DFT results

compound  space group  system  method  result
AgMnBr4  P21/c  -  r²SCAN+rVV10  magnetic moment 0.67 μB/atom
ScPd  Pm-3m  (111) surface  PBEsol  work function 3.47 eV